Compound; Symmetry; Method; V/N [Å3/atom]
Au4SiP; R-3m; r2SCAN+SOC; 18